Calculated properties

The (110) surface of Al3Ta [I4/mmm] (outer planes as cut: Al2/AlTa/Al2/AlTa at depths of 0.0/1.4/2.7/4.1 Å, axes: 3.8 × 3.8 × 8.6 Å) was studied in optB88-vdW//rev-vdW-DF2 (remark: not checked against measurements), where its work function equals 4.0 eV. When Al3Ta (phase not stated) is measured, the work function is 3 eV (1500 K, approximate).

a substrate-free film of 6 cation layers cut parallel to (100) from crystalline SnO$_2$ of the α-PbO$_2$ structure type (Pbcn) (2 adsorbed HF per face per 30 Å² surface unit cell, indices based on a 4.7 × 5.7 × 5.2 Å unit cell) was studied in r²SCAN+rVV10 (remark: the same calculation in HSE06 missed its lab check; sensitive to the arrangement of H; the k-mesh can miss a band edge), where its ionisation energy (from the bulk band edge, mean of both faces) equals 8.63 eV.